First-principles data

Within PBEsol, BaCoF6 [R-3m] (remark: doubtful) is found to have an atomic volume of 13 Å3/atom.